DFT results

Compound  Symmetry  Theory  Ce 5d orbital occupancy per atom  Barycentre of the filled part of the Ce 5d band referenced to the Fermi energy [eV]  Ce 4f orbital occupancy per atom  Barycentre of the filled part of the Ce 4f band referenced to the Fermi energy [eV]  Si 3p orbital occupancy per atom  Barycentre of the filled part of the Si 3p band referenced to the Fermi energy [eV]
orthorhombic CeLiSi2  Pnma  r²SCAN  2.3  -2.50  1.1  -0.37  3.0  -2.97